DFT results

| crystal | symmetry | theory | bulk modulus [GPa] |
|---|---|---|---|
| tetragonal Zn$_2$SnTe$_4$ | #82 | PBEsol | 33 |
| Cd3Pt4Hg | I4/mmm | PET-OMAD-S (machine-learned potential) | 161 |